## CoPt2Ni3, (100) film, about 13 Å thick (on the ordered crystal's own axes), with Al for the outermost Pt
GGA-PBE results
work function φ: 4.7 eV

## TiNiSi₂, (100) slab, about 8 Å thick (on the ordered crystal's own axes)
rSCAN results
work function φ: 4.4 eV